Simulation summary

At the LAK on r2SCAN geometries level, an O atom (neighbours Ga at 1.80 Å (which has 4 O), Ga at 1.81 Å (4 O), Zn at 1.94 Å (4 O); 2.79 Å from the defect) at an O vacancy (charge +2; the missing O was bonded to 2 Ga and 1 Zn; nearest metals Zn at 2.2 Å, Ga at 2.7 Å, Ga at 3.3 Å, Ga at 3.5 Å and Zn at 3.5 Å) in amorphous Ga-Zn-O with Ga:Zn = 2:1 (remark: such values missed their lab check; a learned potential made the glass) shows a quadrupole coupling C_Q of ¹⁷O of 4.45 MHz and a field-gradient asymmetry η of 0.49. According to LAK on r2SCAN geometries, an O atom (bonded to 2 In, 1 Ga and 1 Zn; 3.67 Å from the defect) at interstitial H (charge -1; as a hydroxyl; nearest metals Ga at 2.3 Å, Zn at 2.5 Å, In at 2.6 Å, Ga at 3.1 Å and In at 3.1 Å) in amorphous In-Ga-Zn oxide (In:Ga:Zn = 2:3:1) (remark: such values missed their lab check; a learned potential made the glass; metals trap two of the electrons, and in HSE06 such forms are almost never as stable as charge +1; includes a lasting rearrangement of the glass) has a quadrupole coupling C_Q of ¹⁷O of 2.39 MHz. At the HSE06 on r2SCAN geometries level, an O atom (bonded to 2 In and 1 Ga; 2.99 Å from the defect) at an O vacancy (charge +2; the missing O was bonded to 3 In and 1 Ga; nearest metals Ga at 2.3 Å, In at 2.3 Å, In at 2.4 Å, In at 2.7 Å and Ga at 2.9 Å) in amorphous In-Ga-O with In:Ga = 1:2 (remark: such values missed their lab check; a learned potential made the glass) shows a quadrupole coupling C_Q of ¹⁷O of 5.53 MHz. According to LAK on r2SCAN geometries, an O atom (bonded to 3 Ga and 1 Zn; 3.04 Å from the defect) at an O vacancy holding one H (charge -1; as H on metal; the missing O was bonded to 3 Ga and 1 Zn; nearest metals Ga at 1.6 Å, Ga at 1.7 Å, Ga at 2.3 Å, Zn at 2.6 Å and Ga at 3.4 Å) in amorphous Ga-Zn-O with Ga:Zn = 5:1 (remark: such values missed their lab check; a learned potential made the glass; metals trap two of the electrons) has a quadrupole coupling C_Q of ¹⁷O of 2.46 MHz. According to DFT (r2SCAN), an O atom (bonded to 4 In; 2.47 Å from the defect) at interstitial H (charge -1; as H on metal; nearest metals Ga at 1.7 Å, In at 1.9 Å, Ga at 3.0 Å, In at 3.2 Å and In at 3.4 Å) in amorphous In-Ga-O with In:Ga = 2:1 (remark: such values missed their lab check; a learned potential made the glass; the structure isn't a minimum in HSE06; usually not the lowest form at this charge) has a quadrupole coupling C_Q of ¹⁷O of -2.43 MHz and a field-gradient asymmetry η of 0.54. At the LAK on r2SCAN geometries level, an O atom (bonded to 1 In and 2 Ga; 2.91 Å from the defect) at an O vacancy (charge +2; the missing O was bonded to 1 In and 2 Ga; nearest metals Ga at 2.1 Å, In at 2.3 Å, Ga at 3.1 Å, Ga at 3.5 Å and In at 3.6 Å) in amorphous In-Ga-O with In:Ga = 1:5 (remark: such values missed their lab check; a learned potential made the glass) shows a quadrupole coupling C_Q of ¹⁷O of 4.07 MHz. According to DFT (r2SCAN), an O atom (bonded to 1 Ga and 3 Zn; 3.63 Å from the defect) at interstitial H (charge -1; as H on metal; nearest metals Zn at 1.7 Å, Ga at 1.8 Å, Zn at 2.6 Å, Ga at 2.7 Å and Zn at 2.7 Å) in amorphous Ga-Zn-O with Ga:Zn = 1:1 (remark: such values missed their lab check; a learned potential made the glass; usually not the lowest form at this charge) has a quadrupole coupling C_Q of ¹⁷O of -3.69 MHz and a field-gradient asymmetry η of 0.83. At the DFT (r2SCAN) level, an O atom (bonded to 3 In; 3.00 Å from the defect) at an O vacancy holding one H (charge +1; as H on metal; the missing O was bonded to 3 In; nearest metals In at 1.9 Å, In at 2.0 Å, In at 2.1 Å, In at 3.6 Å and In at 3.7 Å) in amorphous In-Zn-O with In:Zn = 5:1 (remark: such values missed their lab check; a learned potential made the glass) shows a quadrupole coupling C_Q of ¹⁷O of 5.63 MHz and a field-gradient asymmetry η of 0.48. According to DFT (r2SCAN), an O atom (bonded to 2 Ga and 1 Zn; 2.67 Å from the defect) at interstitial H (charge +1; as a hydroxyl; nearest metals Ga at 2.3 Å, Zn at 2.3 Å, Ga at 2.4 Å, Ga at 2.5 Å and In at 2.8 Å) in amorphous 1:4:1 indium-gallium-zinc oxide (remark: such values missed their lab check; a learned potential made the glass) has a quadrupole coupling C_Q of ¹⁷O of 6.88 MHz and a field-gradient asymmetry η of 0.29.